DFT results

## gaseous SiO2⁻, doublet, anion of: silicon dioxide
ωB97X-D3(BJ) results
harmonic vibrational wavenumber (mode 1 of 3, in increasing order): 349 cm-1
harmonic vibrational wavenumber (mode 2 of 3, in increasing order): 961 cm-1
harmonic vibrational wavenumber (mode 3 of 3, in increasing order): 1231 cm-1

## β-Si3N4(0001) with 6.0 NH2 and 6.0 NH per nm², band of the N-H stretch of hydrogen-bonded NH2 bonded to two Si (the higher in wavenumber of 2 such; one mode per cell) at the reacting site before the step N-MoF5* + NH3 → N-MoF4(NH2)* + HF (earlier: MoF6 binds at N-H and loses F as HF; one surface proton had also moved), 1.5 nm² cell
r²SCAN+rVV10 results
remark: such values missed their lab check in r2SCAN+rVV10
band position (harmonic approximation): 3002 cm-1
harmonic freq. (deuterated, H → D): 2193 cm-1

## alpha-quartz SiO2 (P3221), B on Si's site next to interstitial Cu, charge 0, C1 symmetry, local vibrational mode: the highest of 4, mostly of atoms other than the defect's B, in a phonon gap
PBEsol at r²SCAN's lattice results
remark: its lab check passed, but had no case like this
harmonic wavenumber ν̃: 1005 cm-1

## bare copper (111) substrate, band of the twist of CH2 bonded to C and S (mixed with the rock of CH3 bonded to C; the higher in wavenumber of 2 such; one mode per cell) at the reacting site after the step EtSH → SEt* + H* (EtSH dissociates at a bond to H), 0.9 nm² cell
r²SCAN+rVV10 results
remark: such values missed their lab check in r2SCAN+rVV10; the product may have lower forms
band position (harmonic approximation): 1242 cm-1
harmonic freq. (deuterated, H → D): 971 cm-1